PBE predicts that the (110) tetragonal Fe2Co2PtNi surface in P4/mmm (film 4.1 angstroms in thickness) has a magnetic moment of 1.83 μB/atom.

PBE gives the (101) tetragonal CaCo2As2 surface in I4/mmm (film 3.7 angstroms in thickness) a magnetic moment of 0.00 μB/atom.

PBEsol predicts that orthorhombic Co3CuAg2Sn2 in Pmm2 has a magnetic moment of 0.41 μB/atom.

PBEsol predicts that the (010) surface of NaCoO2 in Pmmn (4.3 Å film) has a magnetic moment of 0.50 μB/atom.

PBE predicts that a (100) film of Pt2Ni3 (thickness ≈ 8 Å, indexed as {211} in the underlying cubic cell, Pd substituted for the outermost Pt) has a magnetic moment of 0.61 μB/atom.

PBE gives the (110) orthorhombic Fe3CoNi2 surface in Pmmm (film 4.1 angstroms in thickness) a magnetic moment of 1.95 μB/atom.

LDA gives FeCo2Pd2 in C2/m a magnetic moment of 1.36 μB/atom.

vdW-DF-cx gives the (110) tetragonal FeCo2Ni surface in P4/mmm (film 6.9 angstroms in thickness) a magnetic moment of 1.70 μB/atom.

LDA predicts that the (101) tetragonal RhCo2Pt3 surface in P4/mmm (film 10.6 angstroms in thickness) has a magnetic moment of 0.83 μB/atom.

LDA predicts that CoAg in P4/mmm has a magnetic moment of 0.83 μB/atom.

PBEsol gives orthorhombic TiCrO4 in Cmmm a magnetic moment of 0.33 μB/atom.

PBEsol predicts that the (001) B20 MnSi surface (film 8.9 angstroms in thickness) has a magnetic moment of 0.76 μB/atom.